Computed values

Within r2SCAN meta-GGA, the (321) surface of Pt3Ga3Ge4 (space group Im-3m) is found to have a work function of 4.5 eV.
Within r2SCAN meta-GGA, α-quartz GeO2 (space group P3121) is found to have a formation enthalpy of -1.8 eV per atom. Experimentally, it has a formation enthalpy of -131.7 kcal/mol (quartz type).
Within r2SCAN meta-GGA, Ba18BiMo6O54Y11 (space group P-1, #2) is found to have a formation enthalpy of -3.1 eV per atom.
Within the study of a defect (r2SCAN+rVV10, along one configuration coordinate), a Na(Cd) center in Cd3Se4TeZn2 (space group Imm2, #44) is found to have a Huang–Rhys parameter S of the defect center of 20.5 and a width of the acceptor-related luminescence band at room temperature of 0.31 eV.
BCa (space group Cmcm, #63) was studied in r2SCAN meta-GGA, where its V/N equals 20 Å^3/atom.
Within learned potential, on a structure that it relaxed and DFT didn't, AgHf3Te(0 1 0) (space group Cmcm, #63) (slab: large) is found to have an E_ads(H) from an ML potential on its own relaxed geometry without DFT relaxation of -0.01 eV, an E_ads(Cl) from an ML potential on its own relaxed geometry without DFT relaxation of -1.43 eV and a MLIP-predicted adsorption energy difference (H minus Cl) at the MLIP-optimized geometry without DFT reoptimization of 1.43 eV.
N3PtW2(20-21) (space group P-6m2, #187) was studied in r2SCAN meta-GGA, where its γ_surf equals 2.5 J/m2.
Al2Hg2Ni3 (space group I4/mmm, #139) was studied in r2SCAN meta-GGA, where its V/N equals 14 Å^3/atom.
Ag2Pt (space group Cmcm, #63) was studied in r2SCAN+rVV10, where its incompressibility equals 158 GPa.
Within HSE06 hybrid DFT, Be3La6O24Sc4Si3 (space group I-43d, #220) is found to have a V/N of 12 Å^3/atom.
Within r2SCAN meta-GGA, Al2HfN2Ti2 (space group P-3m1, #164) is found to have a modulus of rigidity (G) of 70 GPa and a tensile modulus of 183 GPa.
BiCaCu (space group P63/mmc, #194) was studied in the RPA on formation and cohesion (on r2SCAN's orbitals), where its RPA formation energy equals -0.58 eV per atom and its atomisation energy per atom within the random phase approximation (RPA) equals 3.02 eV per atom.
BaIr4Sb12(3 1 0) (space group Im-3, #204) was studied in r2SCAN meta-GGA, where its work function equals 4.3 eV.
YScAl2O6 (space group Pmn21) was studied in r2SCAN meta-GGA, where its formation enthalpy equals -3.6 eV per atom.
CoCu14H16NbNi14 (space group P4, #75) was studied in HSE06 hybrid DFT, where its calculated Eg equals 0.0 eV.
HfPZr2(3 1 0) (space group P42/n, #86) was studied in r2SCAN meta-GGA, where its γ_surf equals 2.0 J/m2.
Within HSE06 hybrid DFT, GaGeN4P (space group R3, #146) is found to have a formation enthalpy of -0.4 eV per atom.
Within r2SCAN meta-GGA, RaS4W (space group P4/nbm, #125) is found to have a V/N of 34 Å^3/atom.
Within r2SCAN meta-GGA, N10Nb11Pt2 (space group R3m, #160) is found to have a V/N of 12 Å^3/atom.
Within r2SCAN+rVV10, indium(I) tetrafluoroborate (InBF4) (space group Pnma, #62) is found to have a ρ_calc of 3.78 g/cc, an energy above the lowest-energy combination of other phases of -97 meV/atom and a cohesive energy of 4.82 eV per atom.
Within r2SCAN+rVV10, Bi2Sr9Te6 (space group P-1, #2) is found to have a magnetic moment of 0.0 Bohr magnetons per atom.
orthorhombic perovskite calcium titanate(1 2 1) was studied in r2SCAN meta-GGA, where its γ_surf equals 1.2 J/m2.
B20 manganese monosilicide(1 0 0) was studied in r2SCAN meta-GGA (remark: on (100), N next to Mn, H to Mn and Si), where its r2SCAN dissociative adsorption energy of NH3 (adjacent fragments) equals 0.03 eV.
The (10-11) surface of Ca2IrSi3 (space group P6/mmm) was studied in r2SCAN meta-GGA, where its work function equals 3.1 eV.
Within r2SCAN meta-GGA, the (10-12) surface of InZr4N3 (space group P63/mmc) is found to have a γ_surf of 1.9 J/m2.
Within r2SCAN meta-GGA, BiO2Sc (space group R-3m, #166) is found to have a V/N of 16 Å^3/atom.
Within DFT (PBEsol), IrO6Ti2 (space group P42/mnm, #136) is found to have an incompressibility of 240 GPa.
Within r2SCAN meta-GGA, Fe4Ge13Sm3 (space group P42/mmc, #131) (remark: 4f moments left out) is found to have a magnetic moment of 0.0 Bohr magnetons per atom.
Mg3N4Ta (space group I4/mmm, #139) was studied in r2SCAN meta-GGA, where its maximum atomic magnetic moment μ_max equals 0.30 Bohr magnetons, its magnetization equals 0.13 T, its spin polarization ratio at the Fermi energy (absolute value) equals 79 % and its E(lowest non-FM order) − E(FM) equals 18 meV per magnetic atom.
Within r2SCAN+rVV10, Al5Ga4Sb9 (space group P3m1, #156) is found to have a modulus of rigidity (G) of 33 GPa and a tensile modulus of 83 GPa.
Within a search for hops corrected in HSE06 (with a learned potential, which alone relaxed some or all structures), Mg38S6Se31Te (space group P-6, #174) (ion: Mg, by: vacancy, directions: 1) is found to have a Mg vacancy migration barrier along the lowest-energy path (HSE06) of 0.17 eV.
Within r2SCAN+rVV10, for its lowest face, BrO9Pb2Sb3 (space group P-3, #147) is found to have an E_surf of 0.11 J/m2 and an ionization potential of the surface of 7.35 eV.